DFT results

According to r2SCAN+DMFT at 600 K with a fixed double counting, paramagnetic, from the conductivity under 0.5 eV, MnSn₂ (space group I4/mcm, No. 140) has a DMFT plasma frequency from the optical conductivity below 0.5 eV of 4.49 eV.